Within HSE06-D3(BJ)//r2SCAN+rVV10, the reaction Si2H5* + H* → SiH2* + SiH4(g) (elimination from an adsorbed fragment; the group's SiH3 leaves with the other site's H) at two neighbouring atoms of a step's edge (Si-Si2H5 and Si-H) on otherwise H-covered Si(001)-(2×1) with SB steps (nonrebonded) (4.73 nm² surface cell) (remark: not checked against measurements) is found to have a reaction energy to the separated products of 1.28 eV and an E_rxn, adsorbed final state, no desorption of 2.43 eV.

Within r2SCAN+rVV10//rev-vdW-DF2, the reaction Al(Me-amd)(CH3)* → Al(CH3)* + Me-amd* on Ru(10-15) (Me-amd: N,N'-dimethylacetamidinate) (remark: this method puts whole depositions too far uphill) is found to have a ΔEr (each adsorbed species calculated separately) of -0.41 eV.